formula & space group & functional & average bond length from Te to its 4 closest atoms [angstrom] \\
\hline
MgZn3Hg2Te2Se4 & Cm & HSE06 & 2.719 \\